First-principles data

compound, system, method, remark, shortest bond length Si-F [Å], longest bond length Si-F [Å], bond length Si-O (to the surface) [Å], height above the adsorbate-free surface's top heavy atom [Å]
"hydroxylated wurtzite ZnO(0001), with 5.6 bridging OH per nm²", "Si atom (bonded to 4 F, and to O of the surface) of intact adsorbed SiF4, coverage 0.92 per nm²", r2SCAN+rVV10, the slab has an unscreened polarization field; a bond of the surface opens, 1.58, 1.68, 1.70, 1.1